First-principles data

- TiLi₂OS₂ (P2₁/c): r2SCAN mean Bader charge (Li) 0.91 e, mean Bader charge (Ti) 2.00 e, mean Bader charge (O) -1.26 e, mean Bader charge (S) -1.27 e
- AuSbOS (P2₁): r2SCAN mean Bader charge (Au) 0.14 e, mean Bader charge (Sb) 1.71 e, mean Bader charge (O) -1.28 e, mean Bader charge (S) -0.56 e
- Y3In3TiTe8 (R-3m): r2SCAN+rVV10 mean Bader charge (Y) 1.81 e, mean Bader charge (In) 0.61 e, mean Bader charge (Ti) 1.53 e, mean Bader charge (Te) -1.10 e
- CoTi₂B₂ (Cmmm): r2SCAN mean Bader charge (Ti) 1.47 e, mean Bader charge (Co) -0.83 e, mean Bader charge (B) -1.06 e
- pyrite-type palladium disulfide (Pa3̄): r2SCAN mean Bader charge (Pd) 0.41 e, mean Bader charge (S) -0.20 e
- PaTh₂Na₃Te₆ (C2/m): r2SCAN+rVV10 mean Bader charge (Na) 0.85 e, mean Bader charge (Th) 1.83 e, mean Bader charge (Pa) 1.61 e, mean Bader charge (Te) -1.31 e
- Pt₄PdCa₂Si₃ (P4̄m2): r2SCAN mean Bader charge (Ca) 1.45 e, mean Bader charge (Pd) -0.27 e, mean Bader charge (Pt) -1.36 e, mean Bader charge (Si) 0.94 e
- FeRaF₆ (C2/m): r2SCAN+U mean Bader charge (Ra) 1.82 e, mean Bader charge (Fe) 2.24 e, mean Bader charge (F) -0.68 e